First-principles data

DFT (LDA) run on NaLiSe2 (P3m1) finished: ΔE relative to the P63/mmc configuration = 0.163 meV atom⁻¹